First-principles data

Task: estimate the GGA-PBEsol result for MgCd2Zn3O6 [P31m].
Answer: electron effective mass 0.13 m_e

Q: What does GGA-PBEsol give for a (110) film of HfSnS4 (about 8 Å thick ({100} on the underlying cubic axes), with Te for the outermost S)?
A: The ionization potential is 5.61 eV.

Q: What does PBE+D3(BJ) give for an isolated sheet of monoclinic As4S3Se3 [Cm] (layer number N = 1)?
A: The electron affinity is 4.41 eV.

Task: estimate the GGA-PBE result for the (100) surface of AuSn2 [Pbca] (6.9 Å film).
Answer: work function 4.07 eV

Task: estimate the GGA-PBEsol result for a neutral interstitial Cu atom in cubic ZnS (Zn-rich environment, 32 atoms per supercell) (remark: doubtful: it includes the strain energy of another functional's geometry).
Answer: formation energy 2.63 eV

Task: estimate the PET-OMat-S (machine-learned potential) result for In substituting for Hf in HfTe2 [P-3m1] (1 in 9) (remark: doubtful: it includes the strain energy of another functional's geometry).
Answer: substitution energy 2.33 eV

Task: estimate the LDA result for tetragonal PbRuO4 [P-421m].
Answer: density of states within about 0.4 eV of the Fermi level 0.422 states/eV per atom

Q: What does GGA-PBE give for Al at the Ge position (site 1 of 5) in monoclinic Ge5SiN8 [Pm] (1/10 substitution) (remark: doubtful: the moment doesn't fit the electron count, so bands are partly filled on this k-mesh)?
A: The net spin moment of the cell is 0.703 μB and the largest spin moment on one atom is 0.157 μB.